DFT results

DFT-r2SCAN predicts that Cu4 Ni3 Pt1 Sc4 Sn4 in P4̄3m has a cell volume per atom of 15.9 A^3/atom. DFT-PBEsol gives Fe1 La1 in R3̄m an E_f of 0.05 eV atom⁻¹. DFT-HSE06 gives Se6 Si2 Sn1 in C2/c a mean nearest-neighbour (NN) distance of silicon for a coordination number of 4 of 2.282 Å. MS-PBEl gives lead on the germanium site (site 2 of 2) in Ge1 Y2 in P31m (substitution level 1/9) (remark: doubtful: it includes the strain energy of another functional's geometry) an energy of substitution of 0.41 eV. DFT-r2SCAN gives Al1 N1 Y3 in Cmcm an E_f of -0.97 eV atom⁻¹. SG4 predicts that SrRhBi in P21/m has a density of states within about 0.2 eV of the Fermi energy of 0.525 states/eV per atom. r2SCAN-L predicts that the (11-20) surface of BaSrF2 in R-3m (6.6 Å film) (remark: doubtful: it includes the strain energy of another functional's geometry) has a surface formation energy of 0.42 J/m2. DFT-r2SCAN predicts that a neutral vanadium vacancy defect in Mo5 V3 in Im3̄m (32 atoms per supercell) has a density of states within about 0.4 eV of the Fermi energy of 0.733 states/eV per atom.